Calculated properties

GGA-PBEsol gives Hg2NiCo [P4/mmm] (remark: not the ground state; doubtful: it relaxed to a cell whose proportions differ from the given one's by over 8%) a net magnetic moment μ of 0.24 Bohr magnetons per atom.

Measurements on GaNi3 (Pm-3m) find a saturation moment per atom of 0.122 μB (doped with 1 at.% Fe; printed per Fe atom, magnetization). r²SCAN gives GaNi3 [Pm-3m] a net magnetic moment μ of 0.24 Bohr magnetons per atom.